MgGeP₂ (Pna2₁, orthorhombic) | r2SCAN | calculated direct gap Eg^dir 1.92 eV [experiment: MgGeP2 (sphalerite, F-43m): band gap 2.0 eV]
KMnGa₂As (P4/mmm, tetragonal) | r2SCAN | D_calc 4.68 g/cm3 | decomposition energy ΔEd (compound minus competing phases) 26 meV/atom | E_coh 2.94 eV atom⁻¹ | density of states at the Fermi level 0.17 per eV per atom
A-site-ordered perovskite CaCu₃Mn₄O₁₂ | r2SCAN | bulk modulus B 232 GPa
WReB (Fmmm) | r2SCAN | shear modulus 174 GPa | Young's modulus 452 GPa
Pd3Ga (I4/mcm) | PBE | calculated electronic band gap 0.00 eV
Rb₂PtO₂ (Immm, orthorhombic) | PBE | average volume per atom 19.0 Å^3/atom
CdVF₆ (R3̄, rhombohedral) | r2SCAN | formation energy per atom -2.90 eV atom⁻¹
LuYO2I2 (P4mm) | r2SCAN+rVV10 | D_calc 6.60 g/cm3 | decomposition energy ΔEd (compound minus competing phases) 3 meV/atom | E_coh 5.92 eV atom⁻¹
Li₂CoMn₃O₈ (R3̄m, rhombohedral) | spin-polarised G0W0 from HSE06 | HSE06+G0W0 offset of the lowest empty d level above the conduction band minimum 0.00 eV
KIn₃Sn (P4/nmm, tetragonal) | r2SCAN | formation energy per atom -0.25 eV atom⁻¹
Rb₂IrCl₆ (Fm3̄m, cubic) | r2SCAN+rVV10 | max. atomic moment 0.52 μ_B | magnetization 0.05 T | magnitude of the spin polarization at the Fermi level 100 % | ferromagnetic stabilization energy relative to the lowest competing magnetic order 29 meV per magnetic atom
NiSe (R3m) | r2SCAN | calculated electronic band gap 0.00 eV